DFT results

SmPt2B2C (I4/mmm), element: C, temperature: 1200, vacancies: 2
functional: PET-OMat, by classical dynamics
remark: an upper limit
log10 of the C tracer diffusion coefficient (or its upper bound) at 1200 K with 2% C vacancies, from MD with a universal interatomic potential: -7.53 cm²/s